Computed values

a-TiO₂ (4.1 OH/nm²), reaction O-H* + Ru(tmm)(CO)3 → O-Ru(CO)3(tmm·H)* (Ru(tmm)(CO)3 = tricarbonyl(trimethylenemethane)ruthenium) at a full inhibitor layer of aniline (bound by aniline + OH* → C6H6N* + H2O; 2.7 per nm²), less one molecule per cell,, 1.46 nm² surface unit cell | rev-vdW-DF2//r²SCAN+rVV10 (remark: not checked against measurements; an unconfirmed saddle; one patch of a glass that a learned potential made) | transition-state energy (relative to the separated reactants) 0.47 eV | activation barrier (from the adsorbed state) 1.11 eV | shift of the transition-state energy by the inhibitor (inhibited less uninhibited surface, each at its best site) 0.11 eV
unsupported (010) nanosheet comprising 4 cationic layers of orthorhombic Pbcn-HfO₂, indices in the a, b, c = 4.9, 5.7, 5.2 Å setting, adsorbate-free | HSE06 on r²SCAN+rVV10 geometries (remark: not checked against measurements) | surface energy (mean of both faces) 1.4 J/m² | energy relative to the bulk monoclinic (P21/c) phase 626.8 meV per cation | energy of the crystal that it was cut from relative to the bulk monoclinic (P21/c) phase 65.5 meV per cation | magnitude of the difference between its faces' vacuum levels 0.00 eV